First-principles data

Compound	Space group	Theory	Result	lab value
Hf2CBi	P63/mmc	r²SCAN	bare Drude plasma energy 5.71 eV; minimum Drude plasma frequency over polarization directions 3.52 eV; energy of the lowest plasmon mode 18.63 eV; localized surface plasmon resonance quality factor −ε_1/ε_2 at 633 nm 0.22; α_s (opaque sample) 40 %; fraction of daylight transmitted by a 10-nm-thick film 30 %	-
Sc2Co3Ge5	C2/c	r²SCAN	ΔH_f -0.43 eV per atom	-
Ba5SrAu3	P2/m	r²SCAN	principal EFG component V_zz at the Sr site 5.20 ×10²¹ V/m²; Sr-site field-gradient asymmetry parameter 0.71; Sr quadrupolar coupling magnitude 38.3 MHz; max. NQR freq. (Sr) 6.12 MHz	-
CuVF6	P-1	r²SCAN	average electron effective mass 3.50 m_e	-
NiTcO5	C2/c	r²SCAN+U	average electron effective mass 2.80 m_e	-
WTeO6	Fm-3m	r²SCAN	mean Bader basin volume V_Bader of W 8.4 Å³; mean Bader basin volume V_Bader of Te 7.8 Å³; mean Bader basin volume V_Bader of O 14.6 Å³	-
NbCrIr2	P4/mmm	r²SCAN	Néel temperature T_N 392 K; mean-field critical temperature 594 K; maximum spin-wave velocity 57 km s⁻¹	-
Fe3Pu(BO3)4	C2	HSE06	largest unsigned sphere-projected magnetic moment among plutonium sites 4.45 μ_B; largest unsigned sphere-projected magnetic moment among iron sites 4.08 μ_B; largest unsigned sphere-projected magnetic moment among oxygen sites 0.12 μ_B	-
Ag2Au2Zn3	C2/m	r²SCAN	real part of the dielectric constant at a wavelength of 633 nm -18; absorptive part ε_2 of the complex permittivity for 633 nm light 13	-
BaPt2Ga3	Cmcm	r²SCAN	CIELAB lightness 79; CIELAB red-green coordinate a* -3; CIE b* 6; CIELAB chroma C* 7	-
K2PbAs2O7	R32	r²SCAN shifted to the HSE06 gap	direct absorption onset at α = 1 μm⁻¹ 4.55 eV; calculated absorption edge offset above E_g 0.03 eV; direct absorption onset at α = 10 μm⁻¹ 5.11 eV; direct absorption coefficient at 589 nm 0.00 per μm; theoretical maximum power conversion efficiency of a 0.5 μm thick solar cell from direct absorption 0.0 %	-
Ga2Te3	C2/m	r²SCAN+rVV10	average electron effective mass 0.23 m_e	Ga2Te3 (α, cubic, F-43m): electron mass = 0.39 m_e
Rb2BaP4O12	I-4	r²SCAN	electron mass m* in the basal (ab) plane 0.52 m_e; electron m* (∥ c) 0.55 m_e	-
MoNiPt14	P4/mmm	r²SCAN	mean Bader basin volume V_Bader of Mo 11.8 Å³; mean Bader basin volume V_Bader of Ni 9.9 Å³; mean Bader basin volume V_Bader of Pt 15.6 Å³	-
HfMn4P2	P4_2/mnm	r²SCAN	mean Bader basin volume V_Bader of Hf 13.4 Å³; mean Bader basin volume V_Bader of Mn 10.9 Å³; mean Bader basin volume V_Bader of P 16.6 Å³	-
ScGa3N4	Cm	r²SCAN + spin-orbit coupling	spin-splitting energy ΔE (VB) 0.00 meV; SOC-induced conduction-band spin splitting 0.00 meV	-
Li4NiSi2O7	P1	r²SCAN+U shifted to the HSE06 gap	direct absorption onset at α = 1 μm⁻¹ 4.78 eV; calculated absorption edge offset above E_g 0.07 eV; direct absorption onset at α = 10 μm⁻¹ 5.73 eV; direct absorption coefficient at 589 nm 0.00 per μm; theoretical maximum power conversion efficiency of a 0.5 μm thick solar cell from direct absorption 0.0 %	-
CoBi2	C2/m	r²SCAN+rVV10	DOS at E_F with SOC 0.60 per eV per atom	-
SrCaGa3	Cmcm	r²SCAN	resistivity–mean free path product along the worst axis 48.9 ×10⁻¹⁶ Ω m²	-
Tl2SrMnCl6	R-3	r²SCAN+U+rVV10	hole effective mass in the ab plane 21 m_e	-
Ti6Ni5Ru	C2/m	r²SCAN	distance between the nearest titanium and nickel atoms 2.49 Å; distance between the nearest titanium and ruthenium atoms 2.63 Å	-
CsK2FeH6	I4/mmm	r²SCAN shifted to the HSE06 gap	refractive index n (λ → ∞) 1.77; electronic contribution to the dielectric constant 3.14; 589 nm refractive index 1.81; birefringence Δn at long wavelengths 0.002; birefringence at 589 nm 0.004; Abbe value 27	-
Sc4PdZn2Ga	R-3m	r²SCAN	ΔH_f -0.61 eV per atom	-
Ti6FeCo5	Cmmm	r²SCAN	mean atoms-in-molecules (AIM) charge on Ti 1.31 e; mean atoms-in-molecules (AIM) charge on Fe -1.31 e; mean atoms-in-molecules (AIM) charge on Co -1.31 e	-